Simulation summary

crystal  space group  case  theory  remark  result
Nb3Ta4  P6/mmm  (0001) in-plane biaxial strain of -1.2%  r2SCAN  -  softest optical mode frequency at q = 0 (negative if unstable) 82.60 cm⁻¹
ReSnS3Se  P3m1  -  RPA@r²SCAN  -  E_f -0.26 eV atom⁻¹
ZrTaSnSe6  P3m1  -  r2SCAN  -  mean density of states in a window of roughly ±0.2 eV centred on E_F 0.290 states/eV per atom
ordered Sn0.4Ge0.6S0.4Se0.6  R3m  uniaxial strain ∥ [0001]: -1.5%  r²SCAN+rVV10  -  total energy per atom referenced to zero strain 0.392 meV/atom; longitudinal stress in uniaxial tension (+) or compression (−) -0.368 GPa
PdRbO6Br  P312  -  GW (G₀W₀@HSE06)  -  calculated E_g 4.08 eV
MoTa2Nb  Fm-3m  -  PBEsol  doubtful: two programs disagree under PBEsol  electron-phonon coupling strength λ 0.655
Hf2IrNi3  R-3m  -  r2SCAN  -  density 14.08 g/cc; average distance from each atom to its closest neighbor 2.585 Å; unit cell dimension a 4.846 Å; c-axis lattice parameter 12.62 Å; mean distance between the hafnium site and the 16 closest atoms 2.935 Å
ordered Mg0.5Zn0.5S  P3m1  (0001) in-plane biaxial strain of +1.2%  PBEsol  -  V/N 21.1 Å³ per atom